DFT results

At the HSE06 hybrid DFT level, ScAlN$_{2}$ (R$\bar{3}$m, #166) ([11$\bar{2}$0] axis strained uniaxially by +1%) shows a computed smallest direct gap of 3.881 eV.
At the GGA-PBEsol level, Pt4SiHf3 (Pm) shows a density of states within about 0.2 eV of the Fermi level of 0.497 states/eV per atom.
According to SevenNet-l3i5 (machine-learned potential), Lu3In2N5 (C2/m) has a shear modulus (Hill average) of 92.87 GPa, a Young's modulus (Hill average) of 236.6 GPa, a Poisson's ratio (Hill average) of 0.274, a longitudinal speed of sound in a polycrystal of 5.370 km/s, a transverse speed of sound in a polycrystal of 2.997 km/s and an elastic Debye temperature of 419.9 K.
At the GGA-PBEsol level, Na3CaLaSe4 (P-43m) shows a mean electron mass of 0.47 electron masses.
When Fe (Im-3m) is measured, the saturation moment per atom is 2.22 μB (bulk). According to GGA-PBEsol, α-iron has a net moment of 2.1 μB per atom.
According to GGA-PBE, CoNi$_{3}$Si$_{4}$ (Pm, #6) (at 4 GPa) has a volume of 12 Å³ per atom.
At the DFT-LDA level, AuAg$_{2}$In$_{3}$ (Amm2, #38) ([100] axis strained uniaxially by +2%) shows a lattice constant a of 4.494 Å, a lattice constant b of 3.246 Å, a lattice constant c of 15.93 Å, a density of 10.82 g/cm³, a mean distance to the nearest neighbour of 2.870 Å and a shortest distance from Au to its first shell of neighbours of 2.858 Å.
At the GGA-PBE level, CuCrAsI (R3m, #160) (biaxially strained by +2% in the (0001) plane) shows a strain normal to the (0001) plane of -2.144 %.